Compound	Symmetry	Method	Remark	Top optical phonon [cm-1]
Pb2CdHgSe4	I-42m, No. 121	DFT-LDA	without LO-TO splitting	182
NbRuN	P4/nmm	DFT (PBEsol)	without LO-TO splitting	581
Ca2Rh	I4/mcm, No. 140	PET-OMat-S (machine-learned potential)	without LO-TO splitting	211
MnSi2	P4/mmm	PET-OMat-S (machine-learned potential)	without LO-TO splitting	454